Computed values

We ran r²SCAN on Cu5GaSi (#63) and found that its shortest Cu–Ga distance is 2.34 Å and its shortest Cu–Si distance is 2.37 Å. We ran r2SCAN shifted to the HSE06 gap on Ti2O(PO4)2 (P-1) and found that its principal refractive index at 589 nm (axis inclined 17° to c) is 1.74, its refractive index at 589 nm for light polarized at 26° to a is 1.75 and its index of refraction at 32° to the b-axis for a wavelength of 589 nm is 1.84. When Ti2V4Al3 (C2/m) is calculated with r²SCAN, the Ti 3d partial density of states at the Fermi level per eV per Ti atom is 0.62, the V 3d partial density of states at the Fermi level per eV per V atom is 0.86 and the Al 3p partial density of states at the Fermi level per eV per Al atom is 0.18. When Sc3Hf4TiN8 (#166) is calculated with r²SCAN, the visible light transmittance of a 10 nm film is 81 %, the spectral width of the indefinite-permittivity range is 0.00 eV and the average interband contribution to Im(ε) in the 800–2500 nm range is 17. We ran r2SCAN+rVV10 on SrMgN (#63) and found that its atomic volume is 22.3 Å3/atom. When Li2LaNpO2Se2 (#99) is calculated with r²SCAN, the La 5d orbital occupancy per atom is 1.2, the VBM-referenced center of mass of the occupied La 5d partial DOS is -4.73 eV, the La 4f orbital occupancy per atom is 0.2, the VBM-referenced center of mass of the occupied La 4f partial DOS is -3.89 eV, the Np 6d orbital occupancy per atom is 1.3 and the VBM-referenced center of mass of the occupied Np 6d partial DOS is -4.60 eV. We ran HSE06 on Cs2KLaF6 (#14) and found that its calculated energy band gap is 8.36 eV. When ScAlSi (#189) is calculated with r²SCAN, the Sc 3d orbital occupancy per atom is 2.1, the mean energy of the filled scandium 3d states measured from the Fermi level is -2.08 eV, the Al 3p orbital occupancy per atom is 2.2, the mean energy of the filled aluminum 3p states measured from the Fermi level is -4.38 eV, the Si 3p orbital occupancy per atom is 3.1 and the mean energy of the filled silicon 3p states measured from the Fermi level is -3.64 eV. We ran r²SCAN on BaAgIn3 (#63) and found that its Vzz at the Ba nucleus is 4.18 ×10²¹ V/m², its EFG asymmetry (Ba) is 0.06, its Ba NQCC (absolute value) is 23.8 MHz, its highest zero-field quadrupole resonance frequency of the Ba nuclei is 11.9 MHz, its Vzz at the Ag nucleus is -2.91 ×10²¹ V/m² and its EFG asymmetry (Ag) is 0.77. We ran HSE06 on Co3Se8 (R-3) and found that its calculated energy band gap is 0.00 eV. When CaIrGaSn (#36) is calculated with r²SCAN, the C44 is 41.6 GPa, the C55 is 72.4 GPa and the C66 is 35.0 GPa. We ran r2SCAN+rVV10 on AgHgI2 (#2) and found that its Pugh's ratio B/G is 2.92, its vl is 1.90 km/s, its S-wave velocity VS is 0.92 km/s, its average sound velocity is 1.04 km/s, its θD is 95 K and its minimum lattice thermal conductivity κ_min is 0.20 W m⁻¹ K⁻¹. We ran r²SCAN on Ca3MgO (#221) and found that its average Bader volume of Ca is 16.6 Å^3, its average Bader volume of Mg is 54.2 Å^3 and its average Bader volume of O is 18.0 Å^3. We ran r²SCAN on Rb2Mg(H2P2O7)2·2H2O (P-1) and found that its C11 is 68.7 GPa, its C12 is 8.8 GPa, its C13 is 6.6 GPa, its C22 is 48.5 GPa, its C23 is 11.9 GPa and its C33 is 53.1 GPa. We ran r²SCAN on Bi3In4S10 (#2) and found that its DOS effective mass md* of the conduction band is 0.46 m_e, its electron effective density of states (Nc) at 300 K is 7.9e+18 cm⁻³, its energy of the next conduction band above the lowest one is 0.01 eV, its effective mass of a hole (m*h) is 1.9 m_e, its hole DOS effective mass is 1.8 m_e and its 300 K effective density of valence-band states NV is 6e+19 cm⁻³. We ran r²SCAN on BaBi2O6 (#70) and found that its ΔE_hull is 24 meV atom⁻¹, its energy of cohesion is 4.10 eV/atom, its crystal density is 6.92 g/cm³ and its DFT+SOC formation energy is -1.372 eV/atom. We ran r²SCAN on Ir-193 Moessbauer spectrometry of Sc2CrIr5B2 (#127) and found that its ⟨δ⟩ relative to Ir metal is 0.28 mm/s. When RbSnI2Br (#11) is calculated with r2SCAN+rVV10, the Br NQCC (absolute value) is 225 MHz and the highest zero-field quadrupole resonance frequency of the Br nuclei is 112 MHz. When PbGa2O5 (#63) is calculated with r²SCAN, the average net Bader charge per Pb atom is 2.17 e, the average net Bader charge per Ga atom is 2.01 e and the average net Bader charge per O atom is -1.24 e. When PtTi3N2 (P63/mmc) is calculated with r²SCAN, the C11 is 392 GPa, the C12 is 148 GPa, the C13 is 176 GPa, the C33 is 438 GPa and the C44 is 107 GPa. When SnCN2 (P63/mmc) is calculated with r²SCAN, the shortest C–N distance is 1.23 Å and the shortest Sn–N distance is 2.58 Å. We ran r2SCAN+rVV10 on TiHSeBr (#160) and found that its hole effective mass in the ab plane is 0.87 m_e and its hole mass parallel to the c-axis is 1.3 m_e. When Cs3PrAc2Se6 (#12) is calculated with r2SCAN+rVV10, the Se 4p orbital occupancy per atom is 4.8 and the VBM-referenced center of mass of the occupied Se 4p partial DOS is -0.96 eV. When HfRh5Ge (#123) is calculated with r²SCAN, the average net Bader charge per Hf atom is 1.79 e, the average net Bader charge per Rh atom is -0.44 e and the average net Bader charge per Ge atom is 0.39 e.